Compound  Space group  Method  ΔHf [eV atom⁻¹]
LiZrPtGa  F-43m  r2SCAN  -0.94
LiYSSe  R3m  LDA  -1.88